First-principles data

[RPBE//rev-vdW-DF2] CH3N(CH)CH3 adsorbed on Ni-terminated δ-Ni2Si(100) (axes b < a < c) (remark: the same calculation in rev-vdW-DF2 missed its lab check): ΔE_form with CH4, NH3 and H2 gases as the energy reference = 3.75 eV
[RPBE//rev-vdW-DF2] CH2CCHCCH2 adsorbed on Si-terminated PtSi(011) (axes b < a < c) (remark: the same calculation in rev-vdW-DF2 missed its lab check): formation energy relative to CH4(g) and H2(g) = 6.88 eV
[r²SCAN+rVV10//rev-vdW-DF2] Ni(111) with adsorbed Si(CH3)3 (remark: the same calculation in rev-vdW-DF2 missed its lab check): ΔE_form with CH4, SiH4 and H2 gases as the energy reference = -0.26 eV
[HISS] nitrogen incorporated in place of oxygen in an amorphous oxide of In, Ga and Zn in the atomic ratio 2:1:2, O site, original bond lengths Ga–O 1.94 Å, Zn–O 1.98 and 1.99 Å, In–O 2.22 Å, EF at the CBM, referenced to ½N2 and ½O2 (remark: a learned potential made the glass; not checked against measurements, and a related check on crystals missed; one site in one model): E^f (q = -1) = 3.81 eV
[RPBE//rev-vdW-DF2] Ru(10-15) with adsorbed CHCNC (remark: the same calculation in rev-vdW-DF2 missed its lab check): ΔE_form with CH4, NH3 and H2 gases as the energy reference = 5.42 eV
[RPBE//rev-vdW-DF2] BC adsorbed on CoAl(110) exposing both Al and Co atoms (remark: the same calculation in rev-vdW-DF2 missed its lab check): ΔE_form with BH3, CH4 and H2 gases as the energy reference = 1.79 eV
[DD-PBE0] hole-induced peroxide defect (self-trapped holes, net charge +2) in amorphous In-Ga-Zn oxide of atomic ratio In:Ga:Zn = 5:1:6, on atoms within a few Å of an O site at the top of the valence band, originally bonded to Zn at 1.96 Å, Zn at 1.98 Å, Zn at 2.00 Å, In at 2.15 Å, Fermi level at the conduction band minimum, against the perfect film (remark: a learned potential made the glass; not checked against measurements, and a related check on crystals missed; one site in one model): E^f (q = +2) = 3.50 eV
[optB88-vdW//rev-vdW-DF2] c-CCHCH2CHCHCHCH2CH/Rh(111) (remark: the same calculation in rev-vdW-DF2 missed its lab check): formation energy relative to CH4(g) and H2(g) = 6.80 eV
[RPBE//rev-vdW-DF2] dmap adsorbed on Al-terminated θ-CuAl2(001) precovered with 10.9 O per nm², 1.46 nm² cell, dmap: 1-dimethylamino-2-propoxide (remark: the same calculation in rev-vdW-DF2 missed its lab check on clean surfaces; the surface itself rearranges; the layer rearranges into a lower form than its reference; the layer has a lower arrangement that the search missed; may include a further rebuilding of the surface): formation energy referenced to gas-phase CH4, H2O, NH3 and H2 = 3.96 eV, shift in adsorption energy vs. the clean surface (positive if weaker) = -0.53 eV
[optB88-vdW//rev-vdW-DF2] Ni(C2H4)Cl adsorbed on Al/Ni-terminated NiAl(110) (remark: the same calculation in rev-vdW-DF2 missed its lab check): formation energy w.r.t. Ni(s) + CH4(g) + HCl(g) + H2(g) = 0.54 eV
[rev-vdW-DF2] Ir(111) with adsorbed CH2CNC (remark: this method missed its lab check): ΔE_form with CH4, NH3 and H2 gases as the energy reference = 4.14 eV
[r²SCAN] interstitial chlorine in amorphous indium gallium oxide (In:Ga = 1:1), site optimized at q = -1 to chloride, Cl bound to In neighbors at 2.59 Å, 2.60 Å and 2.78 Å, εF at the CBM, Cl chemical potential from ½Cl2 (remark: a learned potential made the glass; not checked against measurements; one site in one model): E^f (q = -1) = -0.62 eV
[rev-vdW-DF2] adsorbed Al(C2H5)2 on Al-terminated RuAl(100) (remark: this method missed its lab check): ΔEf (vs. Al(s), CH4(g), H2(g)) = 2.26 eV
[RPBE//rev-vdW-DF2] adsorbed SiH on Si-terminated NbSi2(10-12) (remark: the same calculation in rev-vdW-DF2 missed its lab check): formation energy relative to SiH4(g) and H2(g) = -0.47 eV
[RPBE//rev-vdW-DF2] cyclo[CH(SiH)CHCHCHCH] adsorbed on Si-terminated ZrSi2(021) (axes c < a < b) (remark: the same calculation in rev-vdW-DF2 missed its lab check): ΔE_form with SiH4, CH4 and H2 gases as the energy reference = 6.54 eV
[r²SCAN] H_i near the SiO2/Si(001) interface in model 2, 0.1 Å into the Si from interface 2, bonded to 2 Si at charge +1, bonded to 1 Si at charge -1, Fermi level at the VBM of Si, against H2 molecules (remark: one site in one model; not checked against measurements): defect formation energy E_f for q = 0 = 0.83 eV
[rev-vdW-DF2] CH3C(CH2)(CH3)N* on Cl-precovered Mo(110), 7.1 Cl nm⁻², 1.12 nm² surface supercell (remark: this method missed its lab check on clean surfaces; the layer rearranges into a higher form than its reference, and a lower one may exist): ΔE_form with CH4, NH3 and H2 gases as the energy reference = 2.72 eV, shift in adsorption energy vs. the clean surface (positive if weaker) = 1.61 eV
[r²SCAN] substitutional N on the O site in amorphous In-Zn-O (In:Zn = 2:1), oxygen position formerly bound to zinc (2.09 Å) and indium (2.15, 2.17, 2.21 Å), electron chemical potential at the CBM, atomic references ½N2 and ½O2 (remark: a learned potential made the glass; not checked against measurements, and a related check on crystals missed; one site in one model): E^f (q = +1) = 4.72 eV
[optB88-vdW//rev-vdW-DF2] W(110) with adsorbed CH3C(C)CH (remark: the same calculation in rev-vdW-DF2 missed its lab check): formation energy relative to CH4(g) and H2(g) = 2.39 eV
[HISS] substitutional Cl on the O site in amorphous In-Zn-O (In:Zn = 1:3), O site whose first shell was Zn (1.98, 2.03, 2.04 Å) and In (2.06 Å), electron chemical potential at the CBM, atomic chemical potentials set by ½Cl2 and ½O2 (remark: a learned potential made the glass; not checked against measurements; one site in one model): E^f (q = +1) = 1.98 eV
[HSE06] interstitial H near the interface of Hf0.5Zr0.5O2/SiO2 on Si(001), 1.4 Å into the amorphous Hf0.5Zr0.5O2 from interface 3, the second interface of SiO2 with Hf0.5Zr0.5O2, bonded to 1 O at charge +1, bonded to 2 Hf + 1 Zr at charge -1, Fermi level at the VBM of Si, against H2 molecules (remark: one site in one model; not checked against measurements): defect formation energy E_f for q = +1 = -0.33 eV
[HSE06] F interstitial defect in amorphous InGaZnO4, fluoride when the charge is -1, F bridging Zn, Zn and In at 2.02, 2.06 and 2.31 Å respectively, Fermi level at the CB minimum, μ_F taken from ½F2 (remark: a learned potential made the glass; not checked against measurements; one site in one model): E^f (q = -1) = -3.01 eV
[optB88-vdW//rev-vdW-DF2] adsorbed CH3CH(CH3)NH on Si-terminated CoSi2(111) (remark: the same calculation in rev-vdW-DF2 missed its lab check): ΔE_form with CH4, NH3 and H2 gases as the energy reference = 0.85 eV
[DD-PBE0] oxygen interstitial defect in amorphous In-Ga-Zn oxide of metal composition In:Ga:Zn = 1:1:4, at a site where it rests at charge 0 as a peroxide ion, with O bonded to Zn at 2.02 Å, Zn at 2.06 Å, In at 2.62 Å, and O bonded to Zn at 2.03 Å, Zn at 2.05 Å, Zn at 2.10 Å, Fermi level at the conduction band minimum, against ½O2 (remark: a learned potential made the glass; not checked against measurements, and a related check on crystals missed; a single hole may be bound too weakly; one site in one model): E^f (q = -1) = -0.10 eV
[optB88-vdW//rev-vdW-DF2] Ti(CH2)(CH3)Cp2 adsorbed on Si/Ti-terminated C54-TiSi2(131) (axes a < b < c) (remark: the same calculation in rev-vdW-DF2 missed its lab check): ΔEf (vs. Ti(s), CH4(g), H2(g)) = 9.77 eV
[r²SCAN] substitutional F on the O site in amorphous In-Ga-O (In:Ga = 1:2), O site whose first shell was Ga (1.93, 1.95, 1.97 Å) and In (2.15 Å), electron chemical potential at the CBM, atomic chemical potentials set by ½F2 and ½O2 (remark: a learned potential made the glass; not checked against measurements; one site in one model; may include the glass's own relaxation; the ion has left its site, so it's more like an interstitial near a neutral vacancy): E^f (q = -1) = 0.49 eV
[r²SCAN+rVV10//rev-vdW-DF2] Rh(CH2CHCH2)2(CH2CCH2)/RhSi(011) (MnP-type, Si-terminated, axes b < a < c) (remark: the same calculation in rev-vdW-DF2 missed its lab check): ΔEf (vs. Rh(s), CH4(g), H2(g)) = 8.96 eV
[DD-PBE0] fluorine interstitial defect in amorphous In-Ga-Zn oxide of metal composition In:Ga:Zn = 3:1:2, fluoride site at q = -1, bond lengths F–Ga 1.83 Å and F–In 2.24 Å, EF at the CBM, referenced to ½F2 (remark: a learned potential made the glass; not checked against measurements; one site in one model): E^f (q = -1) = -3.23 eV
[r²SCAN+rVV10//rev-vdW-DF2] adsorbed Al(C2H5)2 on Al-terminated Al3Ta(110) (remark: the same calculation in rev-vdW-DF2 missed its lab check): ΔEf (vs. Al(s), CH4(g), H2(g)) = 2.38 eV
[HSE06 (relaxed in HSE06)] substitutional F on the O site in amorphous In-Ga-O (In:Ga = 2:1), at an O site originally bonded to Ga at 1.85 Å, In at 2.17 Å, In at 2.18 Å, Ga at 2.23 Å, Fermi level at the conduction band minimum, against ½F2 and ½O2 (remark: a learned potential made the glass; not checked against measurements; one site in one model): E^f (q = +1) = -0.70 eV, E^f (q = -1) = 0.98 eV
[HSE06 (relaxed in HSE06)] fluorine incorporated in place of oxygen in an amorphous oxide of In, Ga and Zn in the atomic ratio 5:1:3, O site, d(O–Zn) = 1.91, 1.98 Å and d(O–In) = 2.29, 2.50 Å in the defect-free cell, EF = E_CBM, chemical potentials from ½F2 and ½O2 (remark: a learned potential made the glass; not checked against measurements; one site in one model; includes a lasting rearrangement of the glass): E^f (q = +1) = -1.88 eV
[HSE06] chlorine incorporated in place of oxygen in an amorphous oxide of In, Ga and Zn in the atomic ratio 1:4:1, O position with first-shell Ga at 1.88, 1.89, 2.00 Å in the undefected host, EF at the CB minimum, (1/2)Cl2 and (1/2)O2 as energy references (remark: a learned potential made the glass; not checked against measurements; one site in one model; may include the glass's own relaxation; includes a lasting rearrangement of the glass): E^f (q = +1) = 2.75 eV